Computed values

Hf0.5Zr0.5O2 in the antipolar Pbca structure, dual-substituted on the cation sublattice with 3.12% Mg and 6.25% Ta, stress-free, one quasi-random Zr15Hf14Ta2MgO64 cell
functional: r²SCAN+rVV10
effective coordination number around Mg: 6.6
mean bond length around Mg: 2.178 Å
effective coordination number around O: 3.4
mean bond length around O: 2.131 Å

ZrO2 in the antipolar Pbca structure, dual-substituted on the cation sublattice with 6.25% Mg and 6.25% Mo, stress-free, one quasi-random Zr28Mg2Mo2O64 cell
functional: r²SCAN+rVV10
effective coordination number around Mg: 6.4
mean bond length around Mg: 2.170 Å
effective coordination number around Zr: 6.7
mean bond length around Zr: 2.142 Å
effective coordination number around Mo: 6.4
mean bond length around Mo: 1.973 Å

tetragonal ZrO2 in P42/nmc with Mg at 3.12% of the cation sites, compensating O vacancies at 1.56% and non-compensating O vacancies at 3.12% of the O sites, stress-free, one quasi-random Zr31MgO61 cell
functional: r²SCAN+rVV10
effective coordination number around Mg: 5.1
mean bond length around Mg: 2.097 Å
effective coordination number around Zr: 6.5
mean bond length around Zr: 2.153 Å
effective coordination number around O: 3.4
mean bond length around O: 2.152 Å